Calculated properties

r2SCAN meta-GGA predicts that Rb4H4TeS3 (space group #8) has a polycrystalline shear wave velocity of 1.393 km s⁻¹ and a θD^el of 156.4 K.

HSE06 hybrid DFT predicts that AuPd2RhMg4 (space group #166) (+1% [0001] uniaxial strain) has a density of states N(E) averaged over approximately EF ± 0.2 eV of 0.369 states/eV per atom, an energy difference ΔE with respect to the unstrained lattice of 0.798 meV/atom and a uniaxial stress (tension positive) of 1.609 GPa.